Computed values

- monoclinic TiHfN [C2/m, #12]: r²SCAN volume 14 A^3/atom
- Y2InP [R-3m], neutral Y-on-In antisite, 28-atom cell, from the pure elements: LDA (remark: doubtful: it includes the strain energy of another functional's geometry) defect formation energy 1.5 eV